Simulation summary

Calculations on an isolated neutral Cs–Hg atom pair (minimum-energy electronic state among those found) with scalar-relativistic r²SCAN yield a highest occupied molecular orbital (HOMO) energy at r = 2.6 Å of -1.69 eV, a highest occupied molecular orbital (HOMO) energy at r = 2.8 Å of -1.60 eV, a highest occupied molecular orbital (HOMO) energy at r = 3 Å of -2.16 eV, a highest occupied molecular orbital (HOMO) energy at r = 3.25 Å of -2.20 eV, a highest occupied molecular orbital (HOMO) energy at r = 3.5 Å of -2.23 eV and a highest occupied molecular orbital (HOMO) energy at r = 3.75 Å of -2.27 eV.
With DFT-r2SCAN, we obtain for Mn at the Σ5 (210)[001] symmetric tilt boundary in body-centred cubic Mo (sitting substitutionally on Mo positions, solute excess counted as 1.13 solute atoms per nm²) a minimum Mn–Mo separation of 2.48 Å, a net atomic charge of the Mn solute from Bader analysis of -0.07 e and a dilation normal to the GB plane relative to the clean GB of -0.04 Å.
Calculations on MoOI4 adsorbed on the Si-terminated (112) surface of tetragonal MoSi2 with r²SCAN+rVV10//rev-vdW-DF2 (remark: the same calculation in rev-vdW-DF2 missed its lab check; the surface itself rearranges; some starts fell apart, so it may be short-lived) yield an energy of adsorption (negative = exothermic) of -4.70 eV and a formation energy relative to Mo(s), HI(g), H2O(g) and H2(g) of -5.59 eV.
With B2GP-PLYP-D3(BJ)//ωB97X-D3(BJ), we obtain for the gas-phase dissociative ionization e⁻ + ZnEt(NH2) → ZnEt⁺ + NH2 + 2 e⁻ (remark: not checked against measurements) a 0 K thermochemical limit for the reaction of 10.47 eV.
Calculations on an ordered monolayer of the phosphonic acid C6H7O3P (R-PO(OH)2 → RPO3H* + ½ H2, R = phenyl) on bare (110)-oriented tantalum surface (coverage 4.35 molecules nm⁻², 2 per surface cell) with rev-vdW-DF2 (remark: this kind of calculation missed its lab check) yield a height of the monolayer's topmost atom above that of the uncoated surface, excluding hydrogen atoms of 7.4 Å.
Calculations on tetragonal (P42/nmc) HfO2 with Y on 12.5% of the cation sites and compensating vacancies on 3.12% of the O sites, with the dopants filling adjacent cation planes in turn, normal to the polar phase's a axis (stress-free, Hf28Y4O62 cell) with DFT (LDA) (remark: the same calculation in r2SCAN+rVV10 missed its lab check; the tetragonal cell is distorted, and is tetragonal only on average) yield a mean static relative permittivity at constant strain of 38.7, a lowest eigenvalue of the clamped static dielectric tensor of 22.6, an ε2^S (static, ε1^S ≤ ε2^S ≤ ε3^S, principal values) of 30.5 and a highest principal static relative permittivity at constant strain of 63.0.
Calculations on SiH3SiH2* → SiH3* + SiH2* on Ru(0001) with RPBE//rev-vdW-DF2 (remark: not checked against measurements; an adsorbate has partly split) yield a reaction energy for separately adsorbed reactants and products of -0.17 eV.
Calculations on gas-phase PO2F fragmenting into PO2 and atomic fluorine with B2GP-PLYP-D3(BJ)//ωB97X-D3(BJ) (remark: not checked against measurements) yield a bond dissociation energy at 0 K of 5.04 eV.